Q: What does HSE give for B substituting for Si at the type-B NiSi2(111)/Si(111) interface (impurity sheet density 1.95×10¹⁴ cm⁻²) (remark: the Fermi level reaches a band edge; a lone dopant may differ; an idealized interface; the same calculation in r2SCAN failed its lab check)?
A: The shift of the electron barrier (doped less clean) is 0.27 eV.

Task: estimate the HSE result for Hf in place of Ni at the interface of NiSi(100) on Si(111) (1.3×10¹⁴ per cm²) (remark: another sort of site lies lower; an idealized interface; the same calculation in r2SCAN failed its lab check).
Answer: shift of the electron barrier (doped less clean) 0.08 eV

Q: What does r²SCAN give for substitutional Te on the As site at the Pt(001)/GaAs(001) interface (impurity sheet density 1.56×10¹⁴ cm⁻²) (remark: a lone dopant may differ; an idealized interface; this method failed its lab check on Si and Ge)?
A: The shift of the electron barrier (doped less clean) is 0.01 eV.

Q: What does r²SCAN give for Si(001)/NiSi(001) heterointerface with Se atoms occupying Si sites (impurity sheet density 0.56×10¹⁴ cm⁻²) (remark: a nearly equal site gives another shift; an idealized interface; this method failed its lab check)?
A: The shift of the electron barrier (doped less clean) is -0.06 eV.